Computed values

InCuS<sub>2</sub> [No. 156] by DD-RSH-CAM => computed energy gap 1.90 eV; vs observed: InCuS2 (I-42d): band gap 1.53 eV (bulk)
Y<sub>3</sub>IrZn<sub>2</sub> [No. 123] by HSE06 => formation energy -0.59 eV atom⁻¹